| formula | symmetry | functional | remark | Sc<sub>3</sub>Au<sub>2</sub>Zn<sub>4</sub>–Sc<sub>3</sub>Au<sub>2</sub>Al<sub>4</sub> mixing energy (C2/m endmembers as reference) [meV atom⁻¹] |
|---|---|---|---|---|
| Sc3Au2Al3Zn | Cm | BLYP | doubtful: it includes the strain energy of another functional's geometry | -14.56 |